First-principles data

tetragonal TiGeO4 (I-4m2) | DFT-r2SCAN (remark: doubtful) | CBM effective mass 1.11 m0
MoMnFeAl (P4mm), +2.4% biaxial strain in the (100) plane | HSEsol | density of states within about 0.2 eV of the Fermi energy 0.208 states/eV per atom | average Fermi velocity 3.962 10⁵ m/s | energy relative to the unstrained structure 21.80 meV per atom | mean in-plane normal stress in the tension-positive convention 11.41 GPa
rhombohedral Ru5Al2 (R-3m) | DFT-PBEsol | density of states within about 0.2 eV of the Fermi energy 0.910 states/eV per atom | spin polarisation in the vicinity of the Fermi level -4.42 % | C11 396.0 GPa | C12 203.2 GPa | C13 152.5 GPa | C33 441.4 GPa
rhombohedral Nb3Mo3PtAl (R3) | DFT-r2SCAN | crystal density 10.05 g/cc | average nearest-neighbor distance 2.587 Å | a 7.184 Å | lattice constant c 8.742 Å | mean distance d_avg of the 12 nearest atoms from the Pt site 2.839 Å
orthorhombic Na2AgP (Cmcm) | rev-vdW-DF2 | calculated minimum direct energy gap 0.705 eV
trigonal Ti3Se5Te (P3m1) | rVV10 | C33 42.59 GPa | C44 12.73 GPa | Poisson's ratio (Voigt–Reuss–Hill average) 0.252
tetragonal BaNi2Si2N (I4/mmm) | vdW-DF3-opt2 (remark: without LO-TO splitting) | highest optical phonon frequency at Γ 888 cm^-1
monoclinic AlGa3N2PAs (Cm) | DFT-r2SCAN | maximum zone-centre vibrational frequency of the computational cell 563.6 cm^-1 | mixing energy relative to Ga4N2PAs and Al4N2PAs in the I-42m structure -3.731 meV per atom